Computed values

We ran DFT (r2SCAN) on an O atom (bonded to 1 In and 2 Zn; 3.46 Å from the defect) at an O vacancy holding one H (charge +1; as H on metal; the missing O was bonded to 1 In and 2 Zn; nearest metals Zn at 1.5 Å, Zn at 1.6 Å, In at 2.5 Å, Ga at 2.9 Å and Zn at 3.4 Å) in low-density amorphous InGaZnO4 (5.53 g/cm³) (remark: such values missed their lab check; a learned potential made the glass) and found that its C_Q (e²qQ/h) of ¹⁷O is 5.26 MHz and its electric-field-gradient (EFG) asymmetry η is 0.71.